Simulation summary

With HSE, we obtain for the (101) face of MgTa₄Rh₅ (space group No. 123) (slab thickness = 11.4 Å) an average DOS within approximately ±0.2 eV of the Fermi level of 0.508 states/eV per atom.
With HSE, we obtain for Ag2In2Sn (space group P4/mbm) (remark: doubtful) an average DOS within approximately ±0.2 eV of the Fermi level of 0.370 states/eV per atom.
Calculations on SrCa₂Ir (space group No. 63) with mBEEF yield an average DOS within approximately ±0.2 eV of the Fermi level of 0.556 states/eV per atom.
Calculations on the (10-10) face of Ba₂Pt₄InSn (space group No. 164) (slab thickness = 12.0 Å) with HSE12 yield an average DOS within approximately ±0.2 eV of the Fermi level of 0.413 states/eV per atom.
With r²SCAN, we obtain for the (010) face of Ti₂ZnGe₃ (space group No. 38) (slab thickness = 9.1 Å) an average DOS within approximately ±0.2 eV of the Fermi level of 0.739 states/eV per atom.
With HSE12s, we obtain for the (100) face of Ag₃Cu₄ (space group No. 139) (slab thickness = 5.7 Å) an average DOS within approximately ±0.2 eV of the Fermi level of 0.279 states/eV per atom.
Calculations on the (0001) face of YZr₃ (space group No. 194) (slab thickness = 10.4 Å) with GGA-PBEsol yield an average DOS within approximately ±0.2 eV of the Fermi level of 1.244 states/eV per atom.
Calculations on the (101) face of Ta₅W₄Al (space group No. 123) (slab thickness = 9.6 Å) with HSE12s yield an average DOS within approximately ±0.2 eV of the Fermi level of 0.566 states/eV per atom.
With HSE, we obtain for the (311) face of PtAg₃ (space group No. 221) (slab thickness = 7.3 Å) an average DOS within approximately ±0.2 eV of the Fermi level of 0.255 states/eV per atom.
With GGA-PBEsol, we obtain for the (100) face of ZrCoSi (space group No. 129) (slab thickness = 13.0 Å) an average DOS within approximately ±0.2 eV of the Fermi level of 0.703 states/eV per atom.
With HSE, we obtain for a thin (100)-oriented layer of PdAu (approximately 9 Å in thickness, {0001}-oriented in the parent hexagonal frame, copper in place of the outermost gold) an average DOS within approximately ±0.2 eV of the Fermi level of 0.376 states/eV per atom.
With GGA-PBEsol, we obtain for the (110) face of Zr₃Co₂Cu (space group No. 123) (slab thickness = 6.7 Å) an average DOS within approximately ±0.2 eV of the Fermi level of 0.954 states/eV per atom.
With GGA-PBEsol, we obtain for a (001) film of Y2GeSb (about 8 Å thick (on the ordered crystal's own axes), with Lu for the outermost Y) an average DOS within approximately ±0.2 eV of the Fermi level of 0.530 states/eV per atom.
Calculations on the (010) face of Sc₄SbBi₃ (space group No. 13) (slab thickness = 8.3 Å) with HISS yield an average DOS within approximately ±0.2 eV of the Fermi level of 0.091 states/eV per atom.
With GGA-PBEsol, we obtain for the (100) face of CaNbIr₂Al (space group No. 119) (slab thickness = 8.3 Å) an average DOS within approximately ±0.2 eV of the Fermi level of 0.784 states/eV per atom.
Calculations on the (010) surface of MgPdGa (space group Pnma) (8.3 Å film) with HSE (remark: doubtful) yield an average DOS within approximately ±0.2 eV of the Fermi level of 0.259 states/eV per atom.
Calculations on a (11-20) film of CaCu2Al (about 10 Å thick, with Sn for the outermost Al) with HSEsol yield an average DOS within approximately ±0.2 eV of the Fermi level of 0.284 states/eV per atom.
Calculations on a thin (100)-oriented layer of ScCoC₂ (roughly 12 Å in thickness, outermost Co sites occupied by Ni) with HSE yield an average DOS within approximately ±0.2 eV of the Fermi level of 0.255 states/eV per atom.
Calculations on the (110) face of Ni₃Te₂Se₄ (space group No. 12) (slab thickness = 10.8 Å) with SOGGA yield an average DOS within approximately ±0.2 eV of the Fermi level of 0.685 states/eV per atom.
Calculations on the (110) surface of Pd2InAl (space group P4/mmm) (17.3 Å film) with r²SCAN+SOC yield an average DOS within approximately ±0.2 eV of the Fermi level of 0.322 states/eV per atom.
With GGA-PBEsol, we obtain for MgAu2Ga (space group P63/mmc) an average DOS within approximately ±0.2 eV of the Fermi level of 0.218 states/eV per atom.
Calculations on the (100) surface of Ti5Au2Al (space group I4/mmm) (10.0 Å film) with r²SCAN+SOC yield an average DOS within approximately ±0.2 eV of the Fermi level of 1.101 states/eV per atom.
With LDA, we obtain for the (100) face of LaPtAuAl₂ (space group No. 129) (slab thickness = 8.7 Å) an average DOS within approximately ±0.2 eV of the Fermi level of 0.649 states/eV per atom.
With r²SCAN, we obtain for the (11-20) face of Ti₄AuC₂As (space group No. 187) (slab thickness = 4.6 Å) an average DOS within approximately ±0.2 eV of the Fermi level of 0.583 states/eV per atom.